First-principles data

Q: What does r2SCAN+rVV10 give for wz-ZnS with a cation-site Mg concentration of 41.7% (σ = 0, monodomain, single SQS configuration, Zn$_{28}$Mg$_{20}$S$_{48}$) (remark: not checked against measurements)?
A: The piezoelectric stress constant e33 is 0.41 C/m2, the piezoelectric stress constant e31 is -0.22 C/m2, the piezoelectric stress constant e15 is -0.18 C/m2 and the clamped-film piezoelectric coefficient e$_{31}$,f is -0.38 C/m2.

Q: What does ωB97M-V//ωB97X-D3(BJ) give for the gas-phase dissociation ScH(iPr)2⁺ → ScH(iPr) + iPr⁺ (remark: not checked against measurements; unsure, as CCSD(T) disagrees)?
A: The E$_{diss}$ at 0 K is 2.89 eV.

Task: estimate the r2SCAN+rVV10 with HSE06 band edges result for Nb$_{Al}$ in ordered AlSb$_{0.75}$As$_{0.25}$ (#215) (atomically ordered alloy).
Answer: most positive thermodynamically stable charge state 1 e and lowest charge state that is stable 0.00 e

Task: estimate the ωB97M-V//ωB97X-D3(BJ) result for gaseous Ni(N(CH3)2)(acac) (acac: acetylacetonate) (remark: the singlet is spin-contaminated, so the true gap may be twice this).
Answer: ΔE$_{ST}$ (singlet minus triplet) 32.3 kJ/mol

Q: What does LDA on r2SCAN+rVV10 geometries give for a ferroelectric Pca2_1 Hf$_{0.5}$Zr$_{0.5}$O$_2$(001) film sandwiched between N-terminated TiN(111) electrodes under short-circuit conditions (8 cation planes thick, ordered alloy, rock-salt TiN strained to fit the film, abrupt single-domain model, polarization counted from cubic fluorite, with 1 O added for each outermost cation at its top interface, polarized toward the top interface) (remark: the same calculation in HSE06 missed its lab check; an electrode reconstructed)?
A: The n-type Schottky barrier with polarisation pointing away from the interface is 1.82 eV, the n-type Schottky barrier with polarisation pointing towards the interface is 1.97 eV, the φ$_{Bp}$ at the interface where P points from the electrode into the film is 2.16 eV and the hole SBH at the interface on the head side of the polarization vector is 2.01 eV.

Q: What does HSE06 on r2SCAN+rVV10 geometries give for polar orthorhombic (Pca21) ZrO2 with V on 6.25% of the cation sites and N on 3.12% of the anion sites (stress-free, one quasi-random Zr30V2O62N2 cell, uniform polarization reversal with oxygen crossing the cation planes, through Pbcm)?
A: The calculated energy gap (at the transition state) is 3.8 eV.

Task: estimate the HISS result for an O vacancy with 2 N in place of 2 O beside it near the interface of Al2O3 on As-terminated In0.5Ga0.5As(001) (1.0 Å into the amorphous Al2O3 from interface 1, the upper As-terminated (001) face of In0.5Ga0.5As against Al2O3) (remark: one site in one model; a metastable level in HSE06; includes a wider rearrangement of the stack; the same calculation in HSE06 missed its lab check).
Answer: E$_t$ − E$_v$ (-1/-2), In$_{0.5}$Ga$_{0.5}$As 0.23 eV

Task: estimate the r2SCAN meta-GGA result for an In atom (bonded to 5 O at 2.00 to 2.33 Å) in amorphous mixed oxide of indium, gallium and zinc in the atomic proportions 4:1:1 (melt-quench model no. 6, without defects) (remark: such values missed their lab check, which had only other elements; a learned potential made the glass).
Answer: ¹¹⁵In quadrupolar coupling constant C_Q 269 MHz and electric field gradient asymmetry parameter 0.33

Task: estimate the BEEF-vdW on rev-vdW-DF2 geometries result for an ordered monolayer of the alcohol C8H18O (R-OH → RO* + H*, R = octyl, H* on a surface anion) on clean (10$\bar{1}$0) facet of AlN (2.59 × 10¹⁴ molecules/cm², 2 per cell) (remark: not checked against measurements).
Answer: average reaction energy per adsorbate (uncoated surface and gas as reference, negative = favourable) -3.39 eV

Q: What does HSE06-D3(BJ)//r2SCAN+rVV10 give for the reaction Sb(CH3)3(g) → Sb(CH3)2* + CH3* (dissociative adsorption; Sb(CH3)2 goes to the Si rest atom and CH3 to the Si adatom) at an adatom and the nearest rest atom (bare Si and bare Si) on clean adatom-covered Si(111)-(2×2) surface (1.54 nm² slab cell) (remark: not checked against measurements; the path was followed in a higher electronic state; the surface has already gained unpaired spins)?
A: The reactant adsorption energy (negative if bound) is -1.49 eV.

Q: What does HSE06 hybrid DFT give for C$_{N}$-V$_{B}$ in boron nitride (#216) (q = 0, S = 1, approx. C3v)?
A: The total boron spin population is -0.03 electrons, the total carbon spin population is -0.08 electrons and the total nitrogen spin population is 2.12 electrons.

Q: What does a collision-limit estimate on CCSD(T)//PBE0-D3(BJ) with Lindemann falloff give for the gas-phase reaction HfCpCl3 → HfCl3 + Cp (remark: not checked against measurements)?
A: The log10 of the upper-bound first-order rate constant (s⁻¹) at 300 °C under 100 Pa of N$_2$ is -20.6.